First-principles data

We ran rev-vdW-DF2 on CH2C(C)O(a) → CH2(a) + CCO(a) on the ruthenium (10-11) surface and found that its transition-state C–C bond length for the bond being broken is 1.96 Å, its magnitude of the imaginary vibrational wavenumber at the saddle point, slab kept rigid is 447 cm⁻¹, its net atomic Bader charges summed over the adsorbate in the transition state is -0.98 e and its zero-point energy correction to the forward activation energy is -0.13 eV.